Calculated properties

## orthorhombic AlPdCa (Imma, orthorhombic)
r2SCAN results
worst-axis ρ$_{0λ}$: 20.8 ×10⁻¹⁶ Ω m²

## rhombohedral Bi$_3$Mg$_4$Na (R$\bar{3}$m, rhombohedral)
r²SCAN+rVV10 results
Mg–Bi nearest-neighbor distance: 2.82 Å
Na–Bi nearest-neighbor distance: 3.34 Å

## NbFePd4 (Cmmm)
r2SCAN results
Nb–Pd nearest-neighbor distance: 2.68 Å
Fe–Pd nearest-neighbor distance: 2.69 Å

## tetragonal AlRu$_4$Nb$_3$ (P4/mmm, tetragonal)
r2SCAN results
Im ε$_{inter}$ at ħω = 3 eV: 27
Im ε$_{inter}$ at ħω = 5 eV: 16

## Rb5Br2Cl3 (C2/m)
r²SCAN+rVV10 results
average QTAIM charge of Rb: 0.85 e
average QTAIM charge of Br: -0.84 e
average QTAIM charge of Cl: -0.85 e

## Ta2Nb3W3 (Immm)
r2SCAN results
modulus of rigidity: 69.0 GPa
Young modulus: 188 GPa
Poisson's ratio: 0.36
mass density: 14.4 g/cm^3
bulk modulus −V(∂P/∂V): 226 GPa
universal anisotropy index (5G_V/G$_R$ + K$_V$/K$_R$ − 6): 0.40

## monoclinic VZnBiO$_5$ (P2$_1$/c, monoclinic)
r2SCAN results
K$_0$: 73 GPa

## monoclinic C$_3$H$_{12}$BN (P2$_1$/c, monoclinic)
r²SCAN+rVV10 results
band gap pressure coefficient: 187 meV/GPa
calculated V(dE_g/dV): -1.73 eV
calculated rate of change of the minimum vertical gap with the natural logarithm of volume: -1.77 eV
bulk modulus −V(∂P/∂V): 9.2 GPa

## tetragonal AlRhTi$_2$ (I4/mmm, tetragonal)
r2SCAN results
reflectivity (450 nm): 51 %
reflectivity (550 nm): 50 %
reflectivity (633 nm): 52 %
reflectivity (650 nm): 53 %

## rhombohedral Ta$_2$CSe$_2$ (R$\bar{3}$m, rhombohedral)
r²SCAN+rVV10 results
modulus of rigidity: 41.1 GPa
Young modulus: 103 GPa
Poisson's ratio: 0.25
mass density: 10.2 g/cm^3
bulk modulus −V(∂P/∂V): 51.0 GPa
universal anisotropy index (5G_V/G$_R$ + K$_V$/K$_R$ − 6): 9.3

## Ca2GaRhO6 (P21/c)
r2SCAN results
elastic modulus c$_{11}$: 264 GPa
elastic modulus c$_{12}$: 135 GPa
elastic modulus c$_{13}$: 129 GPa
elastic modulus c$_{22}$: 269 GPa
elastic modulus c$_{23}$: 123 GPa
elastic modulus c$_{33}$: 284 GPa

## orthorhombic ErLaTe$_3$ (Cmcm, orthorhombic)
r²SCAN+rVV10 results
electric field gradient V$_{zz}$ at La: -5.99 ×10²¹ V/m²
asymmetry parameter of the electric field gradient at La: 0.54
La quadrupolar coupling constant C$_Q$ (absolute value): 29.8 MHz
highest NQR transition frequency for La: 6.20 MHz